Simulation summary

We ran r²SCAN with HSE06 band edges on substitutional N on the O site in theta-aluminum oxide (C2/m, #12) (lattice site 4i, frac. coords [0.5, 0, 0.76]) and found that its unpaired electron number in the q = +1 state is 0.00, its unpaired electron number in the q = 0 state is 1 and its unpaired electron number in the q = -1 state is 0.00.
We ran r²SCAN+rVV10 with HSE06 band edges on substitutional Fe on the Te site in rhombohedral Bi6O12Te (R-3, #148) (remark: further charges may be stable) and found that its unpaired electron number in the q = +3 state is 1, its unpaired electron number in the q = +2 state is 4, its unpaired electron number in the q = +1 state is 3, its unpaired electron number in the q = -1 state is 3, its unpaired electron number in the q = -2 state is 4 and its unpaired electron number in the q = -3 state is 5.
We ran r²SCAN with HSE06 band edges on interstitial Rb in RbDyO2 (R-3m) (remark: further charges may be stable) and found that its unpaired electron number in the q = +1 state is 0.00 and its unpaired electron number in the q = 0 state is 1.
When substitutional Li on the Ca site in orthorhombic Ca4MgN6Si2 (Fddd, #70) (Wyckoff position 16g (0.12, 0.12, 0.47)) is calculated with r²SCAN with HSE06 band edges (remark: further charges may be stable), the unpaired electron number in the q = 0 state is 1 and the unpaired electron number in the q = -1 state is 0.00.
We ran r²SCAN with HSE06 band edges on interstitial V in Zn2VN3 (Cmc21) (remark: further charges may be stable) and found that its unpaired electron number in the q = +4 state is 1, its unpaired electron number in the q = +3 state is 2 and its unpaired electron number in the q = +2 state is 3.
When Mn on Be's site in SrBe2N2 (I4/mcm) is calculated with r²SCAN with HSE06 band edges (remark: further charges may be stable), the unpaired electron number in the q = 0 state is 3.
We ran r²SCAN+rVV10 with HSE06 band edges on La on Sr's site in Sr3AlAs3 (Cmce) (site 16g at 0.18 0.19 0.87) (remark: further charges may be stable) and found that its unpaired electron number in the q = +1 state is 0.00 and its unpaired electron number in the q = 0 state is 1.
When Mn on Sc's site in SrSc2S4 (Pnma) (site 4c at 0.08 0.25 0.9) is calculated with r²SCAN with HSE06 band edges, the unpaired electron number in the q = +1 state is 3, the unpaired electron number in the q = 0 state is 4 and the unpaired electron number in the q = -1 state is 5.
When N on O's site in Sr2ZrO4 (Pbam) (site 4g at 0.21 0.05 0) is calculated with r²SCAN with HSE06 band edges (remark: further charges may be stable), the unpaired electron number in the q = +3 state is 0.00, the unpaired electron number in the q = +2 state is 1, the unpaired electron number in the q = 0 state is 1 and the unpaired electron number in the q = -1 state is 0.00.
We ran r²SCAN+rVV10 with HSE06 band edges on substitutional In on the Cd site in triclinic Cd(CH4N2S)2(SCN)2·2H2O (P-1, #2) and found that its unpaired electron number in the q = +1 state is 0.00, its unpaired electron number in the q = 0 state is 1 and its unpaired electron number in the q = -1 state is 0.00.
We ran r²SCAN with HSE06 band edges on substitutional F on the O site in tetragonal KLaNaNbO5 (P4/nmm, #129) (8j site at (0.02, 0.02, 0.68)) (remark: further charges may be stable) and found that its unpaired electron number in the q = +1 state is 0.00 and its unpaired electron number in the q = 0 state is 1.
We ran r²SCAN+rVV10 with HSE06 band edges on substitutional I on the Te site in 2H-tungsten ditelluride (remark: further charges may be stable) and found that its unpaired electron number in the q = +1 state is 0.00 and its unpaired electron number in the q = 0 state is 1.
When substitutional vanadium on the Bi site in rhombohedral silver bismuth selenide (R-3m, #166) is calculated with r²SCAN with HSE06 band edges, the unpaired electron number in the q = 0 state is 2 and the unpaired electron number in the q = -1 state is 3.
When substitutional La on the Sr site in monoclinic SrNb2O6 (strontium metaniobate) (P2_1/c, #14) is calculated with r²SCAN with HSE06 band edges (remark: further charges may be stable), the unpaired electron number in the q = +1 state is 0.00 and the unpaired electron number in the q = 0 state is 1.
When a Zr-on-Ca antisite in orthorhombic perovskite calcium zirconate is calculated with r²SCAN with HSE06 band edges (remark: further charges may be stable), the unpaired electron number in the q = +2 state is 0.00, the unpaired electron number in the q = +1 state is 1 and the unpaired electron number in the q = 0 state is 0.00.
We ran r²SCAN with HSE06 band edges on substitutional La on the Sr site in monoclinic CuInS3Sr (P2_1/m, #11) (remark: further charges may be stable) and found that its unpaired electron number in the q = +1 state is 0.00 and its unpaired electron number in the q = 0 state is 1.
We ran r²SCAN+rVV10 with HSE06 band edges on the P vacancy in orthorhombic BaCaMgPSb (Cmc2_1, #36) and found that its unpaired electron number in the q = +2 state is 1, its unpaired electron number in the q = +1 state is 0.00 and its unpaired electron number in the q = 0 state is 1.
When substitutional Li on the Ca site in powellite (calcium molybdate) is calculated with r²SCAN with HSE06 band edges, the unpaired electron number in the q = +1 state is 0.00, the unpaired electron number in the q = 0 state is 1 and the unpaired electron number in the q = -1 state is 0.00.
When the O vacancy in ilmenite-type zinc metatitanate is calculated with r²SCAN with HSE06 band edges (remark: further charges may be stable), the unpaired electron number in the q = +2 state is 0.00, the unpaired electron number in the q = 0 state is 0.00 and the unpaired electron number in the q = -1 state is 1.
We ran r²SCAN with HSE06 band edges on substitutional vanadium on the Ge site in monoclinic GeO5Pb3 (P2_1, #4) (remark: further charges may be stable) and found that its unpaired electron number in the q = +1 state is 0.00 and its unpaired electron number in the q = 0 state is 1.
When a Bi-on-S antisite in orthorhombic BiCu3S3 (P2_12_12_1, #19) (Wyckoff position 4a (0.12, 0.55, 0.75)) is calculated with r²SCAN with HSE06 band edges, the unpaired electron number in the q = 0 state is 1 and the unpaired electron number in the q = -1 state is 0.00.
We ran r²SCAN with HSE06 band edges on La on Ba's site in BaMg3TiN4 (Cm) (remark: further charges may be stable) and found that its unpaired electron number in the q = +1 state is 0.00 and its unpaired electron number in the q = 0 state is 1.
When W on Sb's site in Bi3SbO7 (P-1) (site 1a at 0 0 0) is calculated with r²SCAN with HSE06 band edges, the unpaired electron number in the q = +1 state is 0.00, the unpaired electron number in the q = 0 state is 1 and the unpaired electron number in the q = -1 state is 0.00.
We ran r²SCAN with HSE06 band edges on substitutional N on the O site in tetragonal B2O4Pd (I-42d, #122) (Wyck. 16e, frac. coords [0.07, 0.66, 0.25]) and found that its unpaired electron number in the q = +1 state is 0.00, its unpaired electron number in the q = 0 state is 1 and its unpaired electron number in the q = -1 state is 0.00.